Calculated properties

Q: What does r2SCAN+U+rVV10 give for Co4Mn9O26 (P3c1, no. 158)?
A: The ΔEf is -1.5 eV/atom.